Formula, Case, Method, Remark, Core-level Sr 3d5/2 binding-energy shift (relative to Sr bonded to 10 C in gaseous SrCp2) [eV]
"SiO2(101) (α-cristobalite, single SiOH: 4.9 nm⁻²)", "Sr atom (bonded to 10 C, and to 3 O of the surface) of intact adsorbed SrCp2, at a coverage of 0.61/nm²", PBEsol ΔSCF on r2SCAN+rVV10 geometries, not checked against measurements, -1.40